Simulation summary

crystal; system; theory; remark; result
amorphous Al2O3 with 7.2 F per nm²; F atom (bonded to Al of the surface) of intact adsorbed NF3, coverage 0.90 per nm²; HSE06 ΔSCF on r2SCAN+rVV10 geometries; "its lab check passed, but had no case like this; one small patch, and a learned potential made the glass; the surface is metastable, as it has a lower form; partly dissociated, with a bond stretched by over 18%; at best metastable, as a reacted form is lower; less sure, as electrons probably drifted into a level that the hole pulls down"; F 1s BE (vs. E_vac of the adsorbate-free surface, one-point calibration to experiment) 692.84 eV
α-cristobalite SiO₂(101) surface with 4.9 single silanol groups per nm²; "F atom (bonded to P; one of 5 alike) of intact adsorbed PF5, surface coverage 0.61 nm⁻²"; r2SCAN ΔSCF on r2SCAN+rVV10 geometries; "its lab check passed, but had no case like this; at best metastable, as a reacted form is lower"; F 1s BE (vs. E_vac of the adsorbate-free surface, one-point calibration to experiment) 693.08 eV
bare Mo(110); "F atom (bonded to C, and to Mo of the surface; F-C 1.45 Å, F-surface Mo 2.34 Å; one of 2 alike) of intact adsorbed hexafluorobutadiene, coverage 0.89 per nm²"; r2SCAN ΔSCF on r2SCAN+rVV10 geometries; "its lab check passed, but had no case like this; at best metastable, as a reacted form is lower"; F 1s core-electron binding energy (CEBE) from EF on a scale anchored to one measured line 685.87 eV
hydroxylated monoclinic HfO2(-111), with 2.3 terminal OH and 2.3 bridging OH per nm²; "F atom (bonded to Hf; one of 2 alike) of intact adsorbed HfF4, coverage 0.76 per nm²"; PBEsol ΔSCF on r2SCAN+rVV10 geometries; its lab check passed, but had no case like this; F 1s BE (vs. E_vac of the adsorbate-free surface, one-point calibration to experiment) 689.36 eV